Calculated properties

## hydroxylated α-cristobalite SiO2(101) surface with a single-silanol density of 4.9 OH/nm², etch step (*O)3SiH + H2O(g) → (*O)2SiH(OH) + *OH (H2O breaking the Si-O back bond), surface unit cell of 1.63 nm²
rev-vdW-DF2//r2SCAN+rVV10 results
remark: r2SCAN+rVV10 missed its lab check on barriers
activation barrier (from the adsorbed state): 1.79 eV
transition-state energy (relative to the separated reactants): 1.16 eV
reverse barrier: 0.68 eV

## 4H-SiC(000-1) with H on all other sites, reaction SiH3* → SiH2* + H* (decomposition of an adsorbed fragment; the group's H moves to a surface C atom that is two bonds from its site) at two neighbouring top atoms (C-SiH3 and bare C), surface cell area 0.98 nm²
rev-vdW-DF2//r2SCAN+rVV10 results
remark: r2SCAN+rVV10 missed its lab check on barriers
activation barrier: 0.60 eV
reverse barrier: 1.08 eV

## adsorbate-free Ge(001)-(2×1) strained biaxially by −1.5% in the surface plane, reaction AsH3(g) → AsH2* + H* (dissociative adsorption) at the two atoms of one dimer (bare Ge and bare Ge), surface cell area 2.48 nm²
rev-vdW-DF2//r2SCAN+rVV10 results
remark: r2SCAN+rVV10 missed its lab check on barriers
activation barrier (from the adsorbed state): 0.76 eV
transition-state energy (relative to the separated reactants): 0.14 eV
reverse barrier: 1.51 eV

## (100) silicon with a 2×1 dimer reconstruction and every dimer atom singly H-terminated, etch step (*Si)2(*SiH)Si(OH) + H2O(g) + NH3(g) → (*Si)(*SiH)Si(OH)2 + *SiH + NH3(g) (H2O breaking the Si-Si back bond, with NH3 as the proton's relay), 1.18 nm² supercell
HSE06-D3(BJ)//r2SCAN+rVV10 with a ωB97M-V cluster correction results
remark: r2SCAN+rVV10 missed its lab check on barriers; a higher saddle may lie on the way; the saddle covers only a later part of the step
activation barrier (from the adsorbed state): 1.56 eV
transition-state energy (relative to the separated reactants): 0.61 eV

## m-HfO2(-111) surface with mixed hydroxylation, 2.3 bridging and 2.3 terminal OH per nm², reaction O-H* + Si(OEt)4 → O-Si(OEt)3* + EtOH (first ligand exchange), surface cell area 1.31 nm²
ωB97M-V//r2SCAN+rVV10 results
remark: r2SCAN+rVV10 missed its lab check on barriers
activation barrier (from the adsorbed state): 0.69 eV
transition-state energy (relative to the separated reactants): -2.04 eV
reverse barrier (from the adsorbed products): 0.56 eV
overall barrier (largest rise from any state to a later one, desorption included): 0.97 eV

## amorphous Si3N4, surface groups: 4.3 NH2/nm² + 4.3 NH/nm², reaction NH2* + BuSH → SBu* + NH3 (BuSH = butanethiol), 1.16 nm² surface unit cell
ωB97M-V//r2SCAN+rVV10 results
remark: r2SCAN+rVV10 missed its lab check on barriers; its edge-sharing tetrahedra may be unusually reactive; one patch of a glass that a learned potential made; the slab has a lower form
activation barrier (from the adsorbed state): 1.07 eV
transition-state energy (relative to the separated reactants): 0.30 eV

## clean (110) facet of Mo, reaction Hf(NMe2)4 → C8H23HfN4* + H* (by C-H scission; Hf(NMe2)4 = tetrakis(dimethylamido)hafnium), 1.12 nm² surface unit cell
rev-vdW-DF2//r2SCAN+rVV10 results
remark: r2SCAN+rVV10 missed its lab check on barriers
activation barrier (from the adsorbed state): 0.42 eV
transition-state energy (relative to the separated reactants): -2.82 eV

## bare GaP(110), reaction Ga(CH3)3(g) → Ga(CH3)2* + CH3* (dissociative adsorption; Ga(CH3)2 goes to the P atom and CH3 to the Ga atom) at two bonded surface atoms (bare Ga and bare P), 1.25 nm² surface cell
r2SCAN+rVV10 results
remark: this method missed its lab check on barriers; no saddle was found; the barrier from the intact adsorbed state is unknown
activation barrier (from the start of the path): 0.00 eV

## adsorbate-free TiN(100), reaction Hf(NMe2)4 → Hf(NMe2)3* + NMe2* (dissociative adsorption), surface cell area 1.16 nm²
rev-vdW-DF2//r2SCAN+rVV10 results
remark: r2SCAN+rVV10 missed its lab check on barriers; crowded by its periodic images; its electronic state is in doubt
activation barrier (from the adsorbed state): 1.17 eV
transition-state energy (relative to the separated reactants): -1.35 eV
reverse barrier: 0.68 eV
overall barrier (largest rise from any state to a later one): 1.17 eV

## otherwise H-saturated Si(001)(2×1) containing rebonded SB steps, reaction Ge2H6(g) → GeH3* + GeH3* (dissociative adsorption; GeH3 goes to the Ge atom and GeH3 to the Si atom) at two neighbouring rebonded atoms at a step's foot (bare Si and bare Ge), surface cell area 4.73 nm²
rev-vdW-DF2//r2SCAN+rVV10 results
remark: r2SCAN+rVV10 missed its lab check on barriers
activation barrier (from the adsorbed state): 0.55 eV
transition-state energy (relative to the separated reactants): -0.25 eV

## Nb(110) with 0.8 F/nm² on the terrace, etch step *Nb + *F → NbF(g) (the Nb is an adatom, and takes F from the terrace), surface unit cell of 1.23 nm²
r2SCAN+rVV10 results
remark: not checked against measurements; a higher saddle may lie on the way
activation barrier: 0.52 eV
reverse barrier (from the adsorbed products): 0.04 eV

## GaN(10-10) facet whose top Ga atoms each carry one OH and whose top N atoms each carry one H, etch step *Ga + *OH + HF(g) + HF(g) → *Ga-F + HF(g) + H2O(g) (HF turning OH into H2O, with a second HF as the proton's relay), 0.99 nm² supercell
r2SCAN+rVV10 results
remark: not checked against measurements; a higher saddle may lie on the way; the saddle covers only a later part of the step
activation barrier (from the start of the path): 0.10 eV
transition-state energy (relative to the separated reactants): -1.45 eV
overall barrier (largest rise from any state to a later one, desorption included): 1.31 eV

## unpassivated Ta(110) surface, reaction RuCp2 → Ru(C5H5)* + C5H5* (dissociative adsorption), surface cell area 1.23 nm²
rev-vdW-DF2//r2SCAN+rVV10 results
remark: r2SCAN+rVV10 missed its lab check on barriers; a higher saddle may lie on the way; the saddle covers only a later part of the step
activation barrier (from an intermediate): 0.39 eV
transition-state energy (relative to the separated reactants): -2.79 eV
reverse barrier: 1.54 eV

## adsorbate-free Si(001)-(2×1) strained biaxially by −3.0% in the surface plane, reaction Pb (adatom) + Si (top layer) → Pb (top layer) + Si (adatom) (an adatom's exchange into the top layer), surface cell area 2.22 nm²
RPBE//r2SCAN+rVV10 results
remark: not checked against measurements; a structure isn't fully relaxed
activation barrier: 1.37 eV
reverse barrier: 0.89 eV

## Ag(111) with 3.5 F/nm² on the terrace, etch step *AgF + *F → AgF2(g) (the Ag is an adatom, and takes F from the terrace), surface unit cell of 1.15 nm²
r2SCAN+rVV10 results
remark: not checked against measurements; a lower path may exist
activation barrier: 0.11 eV
reverse barrier (from the adsorbed products): 0.21 eV

## clean (0001) facet of Ru, reaction CCTBA → Co2(CO)5(C6H10)* + CO* (CCTBA = dicobalt hexacarbonyl tert-butylacetylene), 1.01 nm² surface unit cell
rev-vdW-DF2//r2SCAN+rVV10 results
remark: r2SCAN+rVV10 missed its lab check on barriers; a lower path may exist; the adsorbed molecule has a nearly broken bond
activation barrier (from the adsorbed state): 0.41 eV

## glassy Hf2Si2O5N2, reaction Si-N + H2O → Si-OH + H-N of one molecule with one Si-N bond, average of 3 typical bonds
PBE0-D3(BJ) on r2SCAN+rVV10 geometries results
remark: barely checked against measurements; a learned potential made the glass; probably about 0.2 eV too low, to judge by coupled cluster on molecules; the search is unsure in glasses with a metal; many such bonds gave no path; at some sites the attacked bond doesn't fully break; includes the molecule's move from another atom, where it may react more easily; at some sites a higher saddle may lie on the way
activation barrier (from the molecule's lowest state beside the bond): 2.72 eV

## GaAs(001)-β2(2×4), clean, reaction PH3(g) → PH2* + H* (dissociative adsorption; PH2 goes to the Ga atom and H to the As atom) at a threefold atom at the trench's edge and the dimer atom that it bears (bare Ga and bare As), surface cell area 2.55 nm²
HSE06-D3(BJ)//r2SCAN+rVV10 results
remark: r2SCAN+rVV10 missed its lab check on barriers
activation barrier (from the adsorbed state): 1.28 eV
transition-state energy (relative to the separated reactants): 0.31 eV
reverse barrier: 1.24 eV

## glassy Zn2SiO4, reaction Si-O + H2O → Si-OH + H-O of one molecule with one Si-O bond, at one 1.6 Å bond chosen for a low-energy saddle point, where the Si under attack has 4 O neighbours and the leaving O has 1 Si and 1 Zn, its other bond lying at 109° to this one
PBE0-D3(BJ) on r2SCAN+rVV10 geometries results
remark: barely checked against measurements; a learned potential made the glass; other bonds change too; probably about 0.2 eV too low, to judge by coupled cluster on molecules; the search is unsure in glasses with a metal; the highest of 2 saddles; includes the molecule's move from another atom, where it may react more easily
activation barrier (from the molecule's lowest state beside the bond): 0.83 eV

## hydroxylated wz-ZnO(0001) slab with a bridging OH surface density of 5.6 nm⁻², reaction SiMe3(NMe2) → SiMe3* + NMe2* (SiMe3(NMe2) = (dimethylamino)trimethylsilane), 1.08 nm² surface unit cell
rev-vdW-DF2//r2SCAN+rVV10 results
remark: r2SCAN+rVV10 missed its lab check on barriers; includes a rearrangement of the surface; the polar slab has an unscreened field; the saddle may be that of another motion
activation barrier (from the adsorbed state): 0.51 eV

## bare W(110), reaction [C5H7O2]* + MoF6 → F* + [C5H7O2]MoF5* at a full inhibitor layer of acetylacetone (enol) (bound by Hacac → C5H7O2* + ½ H2; 2.7 per nm²), 1.48 nm² cell
r2SCAN+rVV10 results
remark: not checked against measurements; from a constrained structure, not a true saddle; its electronic state is in doubt; the adsorbed precursor is ionized, so this holds only at about one per cell
activation barrier (from the adsorbed state): 0.90 eV

## amorphous Al2O3 with 7.2 OH/nm², reaction O-H* + GaCl3 → O-GaCl2* + HCl, 1.11 nm² surface unit cell
rev-vdW-DF2//r2SCAN+rVV10 results
remark: r2SCAN+rVV10 missed its lab check on barriers; includes a surface proton's move; one patch of a glass that a learned potential made; other bonds change too; the saddle covers only part of the step; the slab has a lower form
activation barrier (from the adsorbed state): 1.21 eV

## Co(0001) with 1.2 Br per nm² on its terrace, etch step *Co + *Br → CoBr(g) (the Co is an adatom, and takes Br from the terrace), 0.84 nm² cell
r2SCAN+rVV10 results
remark: not checked against measurements
activation barrier: 0.13 eV

## amorphous TiO2 with 4.1 OH per nm², reaction O-H* + MoO2Br2 → O-MoOBr2(OH)*, 1.46 nm² cell
optB88-vdW//r2SCAN+rVV10 results
remark: r2SCAN+rVV10 missed its lab check on barriers; a higher saddle may lie on the way; an unconfirmed saddle; one patch of a glass that a learned potential made
activation barrier (from the adsorbed state): 0.88 eV
transition-state energy (relative to the separated reactants): -0.32 eV

## hydroxylated (-111) surface of monoclinic ZrO2, with 4.5 bridging OH groups per nm², reaction O-H* + Zr(NMe2)4 → O-Zr(NMe2)3* + HNMe2 (Zr(NMe2)4 = tetrakis(dimethylamido)zirconium), 1.33 nm² surface unit cell
rev-vdW-DF2//r2SCAN+rVV10 results
remark: r2SCAN+rVV10 missed its lab check on barriers; a lower path may exist; includes a rearrangement of the surface
activation barrier (from the adsorbed state): 0.44 eV

## (10-10)-oriented AlN functionalized with a single NH2 at every surface Al site and a single H at every surface N site, reaction N-AlMe2* + N → N-AlMe(CH2)* + NH (hydrogen abstraction by a radical; following N-H* + AlMe3 → N-AlMe2* + CH4; the grafted Al is bonded to one N and one NH2 of the surface), 0.93 nm² surface cell
r2SCAN+rVV10 results
remark: not checked against measurements
activation barrier (from the adsorbed state): 0.68 eV
transition-state energy (relative to the separated reactants): 0.58 eV
reverse barrier (from the adsorbed products): 0.10 eV
overall barrier (largest rise from any state to a later one, desorption included): 0.74 eV

## otherwise clean InP(001)-2×4 with mixed dimers, reaction AsH3(g) + Cl* → AsH2* + HCl(g) (exchange with a surface group; the molecule's H atom bonds to the surface group's Cl atom, and the rest of the molecule stays on the surface) at a surface In atom, a neighbouring P bears H, 2.77 nm² cell
ωB97M-V//r2SCAN+rVV10 results
remark: not checked against measurements; the barrier may be largely the molecule's release from another site
activation barrier (from the adsorbed state): 0.97 eV
transition-state energy (relative to the separated reactants): 0.45 eV
reverse barrier (from the adsorbed products): 0.09 eV
overall barrier (largest rise from any state to a later one, desorption included): 1.15 eV

## clean Ge(001)-2x1, reaction GeH4(g) → GeH3* + H* (dissociative adsorption; GeH3 goes to the Sn atom and H to the Ge atom) at the two atoms of one dimer (bare Ge and bare Sn), surface cell area 2.56 nm²
rev-vdW-DF2//r2SCAN+rVV10 results
remark: r2SCAN+rVV10 missed its lab check on barriers; the saddle covers only part of the step
activation barrier (from the adsorbed state): 0.48 eV
transition-state energy (relative to the separated reactants): 0.18 eV